DFT results

Task: estimate the ωB97M-V//ωB97X-D3(BJ) result for gaseous GeH3(SH) (name: (sulfanyl)germane) (remark: not checked against measurements).
Answer: vertical ionisation energy (VIE) 9.69 eV and adiabatic IP 9.41 eV

Task: estimate the ωB97M-V//ωB97X-D3(BJ) result for gaseous CF3CF2CHF2 (name: 1,1,1,2,2,3,3-heptafluoropropane) (remark: probably too low, as the hole spreads too widely).
Answer: vertical ionisation energy (VIE) 12.90 eV

Q: What does r2SCAN-D4//ωB97X-D3(BJ) give for gaseous TeO2 (name: tellurium dioxide) (remark: not checked against measurements)?
A: The vertical ionisation energy (VIE) is 10.84 eV, the adiabatic IP is 10.65 eV, the vertical first electron affinity is 1.99 eV and the vertical photodetachment energy of the anion is 2.24 eV.

Q: What does CCSD(T)//ωB97X-D3(BJ) give for gaseous Cl2 (name: chlorine)?
A: The vertical ionisation energy (VIE) is 11.49 eV, the adiabatic IP is 11.42 eV and the adiabatic electron affinity is 2.39 eV.

Q: What does B2GP-PLYP-D3(BJ)//ωB97X-D3(BJ) give for gaseous In(NEtMe)2 (name: bis(ethylmethylamido)indium) (remark: not checked against measurements)?
A: The vertical ionisation energy (VIE) is 6.94 eV, the vertical first electron affinity is 1.40 eV, the adiabatic electron affinity is 1.96 eV and the vertical photodetachment energy of the anion is 2.18 eV.

Q: What does ωB97M-V//ωB97X-D3(BJ) give for gaseous Ni(MeCp) (name: (methylcyclopentadienyl)nickel)?
A: The vertical ionisation energy (VIE) is 6.68 eV.

Task: estimate the B2GP-PLYP-D3(BJ)//ωB97X-D3(BJ) result for gaseous NiCl2(OMe2) (name: dichloro(dimethyl ether)nickel) (remark: not checked against measurements; an electronic state is unsure).
Answer: vertical ionisation energy (VIE) 10.45 eV

Q: What does r2SCAN-D4//ωB97X-D3(BJ) give for gaseous InMe(SH) (name: methyl(sulfanyl)indium) (remark: not checked against measurements)?
A: The vertical ionisation energy (VIE) is 7.51 eV, the adiabatic IP is 6.62 eV, the vertical first electron affinity is 1.30 eV, the adiabatic electron affinity is 1.81 eV and the vertical photodetachment energy of the anion is 2.00 eV.

Q: What does r2SCAN-D4//ωB97X-D3(BJ) give for gaseous Zr(NMe2)2(OH)2 (name: bis(dimethylamido)dihydroxozirconium) (remark: not checked against measurements)?
A: The vertical ionisation energy (VIE) is 7.27 eV and the adiabatic IP is 6.68 eV.

Q: What does r2SCAN-D4//ωB97X-D3(BJ) give for gaseous POF (name: fluorooxophosphorus) (remark: not checked against measurements)?
A: The vertical ionisation energy (VIE) is 11.86 eV, the adiabatic IP is 11.63 eV, the vertical first electron affinity is 0.63 eV, the adiabatic electron affinity is 0.91 eV and the vertical photodetachment energy of the anion is 1.10 eV.

Q: What does ωB97M-V//ωB97X-D3(BJ) give for gaseous RuOCl4 (name: tetrachlorooxoruthenium) (remark: not checked against measurements)?
A: The vertical ionisation energy (VIE) is 10.88 eV, the adiabatic IP (cation undergoes rearrangement) is 10.09 eV and the adiabatic electron affinity is 4.71 eV.

Task: estimate the CCSD(T)//ωB97X-D3(BJ) result for gaseous VOCl3 (name: trichlorooxovanadium) (remark: not checked against measurements).
Answer: vertical ionisation energy (VIE) 11.83 eV and adiabatic IP 11.61 eV